Q: What does r²SCAN give for AlRu<sub>5</sub>Zr<sub>2</sub>Si<sub>2</sub> (P4/mbm, no. 127)?
A: The states at the Fermi level is 0.32 per eV per atom.